Q: What does AMSET without the carriers' screening of phonons (r2SCAN's bands fitted to HSE06's, with spin-orbit coupling) give for Cd2ZnSe3 (space group Imm2)?
A: The relative contribution of polar optical phonons to hole scattering in the pure crystal at 900 K is 94 %, the best-to-worst-axis S²σ ratio at 900 K from AMSET, at the hole concentration that maximises the best-axis S²σ is 1.3, the AMSET best-axis power factor S²σ at optimal hole doping at 900 K is 15.0 μW/(cm K²), the σ (p = 10¹⁹ cm⁻³, 900 K, AMSET) is 11 S/cm and the AMSET carrier mobility at a p-type doping level of 10¹⁹ cm⁻³ and T = 900 K is 7 cm² V⁻¹ s⁻¹.

Task: estimate the AMSET without the carriers' screening of phonons (r2SCAN's bands fitted to HSE06's, with spin-orbit coupling) result for Al2GeS (space group I-42d).
Answer: relative contribution of polar optical phonons to hole scattering in the pure crystal at 900 K 89 %, best-to-worst-axis S²σ ratio at 900 K from AMSET, at the hole concentration that maximises the best-axis S²σ 1.2, AMSET best-axis power factor S²σ at optimal hole doping at 900 K 43.7 μW/(cm K²), σ (p = 10¹⁹ cm⁻³, 900 K, AMSET) 9 S/cm and AMSET carrier mobility at a p-type doping level of 10¹⁹ cm⁻³ and T = 900 K 6 cm² V⁻¹ s⁻¹

Q: What does AMSET without the carriers' screening of phonons (r2SCAN's bands fitted to HSE06's, with spin-orbit coupling) give for 6H-SiC (space group P63mc)?
A: The relative contribution of polar optical phonons to hole scattering in the pure crystal at 900 K is 86 %, the best-to-worst-axis S²σ ratio at 900 K from AMSET, at the hole concentration that maximises the best-axis S²σ is 2.5, the AMSET best-axis power factor S²σ at optimal hole doping at 900 K is 30.2 μW/(cm K²), the σ (p = 10¹⁹ cm⁻³, 900 K, AMSET) is 18 S/cm and the AMSET carrier mobility at a p-type doping level of 10¹⁹ cm⁻³ and T = 900 K is 11 cm² V⁻¹ s⁻¹.

Q: What does AMSET without the carriers' screening of phonons (r2SCAN's bands fitted to HSE06's, with spin-orbit coupling) give for ZrAuIn (space group F-43m) (temperature: 900, bands: hse06, carriers: holes, doping: 19)?
A: The relative contribution of polar optical phonons to hole scattering in the pure crystal at 900 K is 79 % and the hole POP scattering rate at 900 K (undoped crystal) is 35.7 per ps.